Calculated properties

Q: What does DFT (PBEsol) give for MgCdZn<sub>4</sub>O<sub>6</sub> (Cm)?
A: The lowest optical phonon at the zone centre (negative if imaginary) is 54.45 cm⁻¹.

Q: What does RPBE give for zinc-blende gallium arsenide (+3% [110] uniaxial strain)?
A: The lowest optical phonon at the zone centre (negative if imaginary) is 234.9 cm⁻¹.

Task: estimate the PET-OMat-S+D3(BJ) (machine-learned potential) result for CdHgSTe (P3m1).
Answer: lowest optical phonon at the zone centre (negative if imaginary) 12.93 cm⁻¹

Q: What does DFT-LDA give for KScO<sub>2</sub> (R-3m) (+3% [1-100] uniaxial strain)?
A: The lowest optical phonon at the zone centre (negative if imaginary) is 134.2 cm⁻¹.

Q: What does DFT (PBEsol) give for YGaO<sub>3</sub> (C2/m)?
A: The lowest optical phonon at the zone centre (negative if imaginary) is 112.1 cm⁻¹.

Q: What does PET-MAD-S 1.6+D3(BJ) (machine-learned potential) give for GaYSb<sub>2</sub> (P3m1)?
A: The lowest optical phonon at the zone centre (negative if imaginary) is -33.36 cm⁻¹.

Q: What does PET-OMat-S (machine-learned potential) give for VTiO<sub>4</sub> (Cmmm) (lattice parameters set to GeTiO<sub>4</sub> values)?
A: The lowest optical phonon at the zone centre (negative if imaginary) is 80.29 cm⁻¹.

Task: estimate the PET-OMat-S (machine-learned potential) result for Mg<sub>6</sub>S<sub>3</sub>SeTe<sub>2</sub> (P3m1).
Answer: lowest optical phonon at the zone centre (negative if imaginary) 25.99 cm⁻¹